DFT results

GaInZn2Sr [I4mm, no. 107] | PET-OMat-S (machine-learned potential) (remark: without LO-TO splitting) | highest zone-center phonon 172 cm⁻¹